{"formula": "amorphous SiO2 with 4.1 OH per nm², carrying the product of O-H* + Ru(dmpd)2 → O-Ru(dmpd)* + Hdmpd", "case": "reaction Ru(dmpd)* + H2 → RuH(dmpd)* + H* (with that H on an atom that held the fragment), 1.45 nm² surface unit cell, gas-phase pressure of 10 Pa", "xc": "transition-state theory on HSE06-D3(BJ)//r²SCAN+rVV10", "remark": "not checked against measurements; one patch of a glass that a learned potential made; the precursor's own reaction is doubtful; the slab has a lower form", "log10 of the forward rate constant from the adsorbed state (s⁻¹) at 250 °C": 5.8}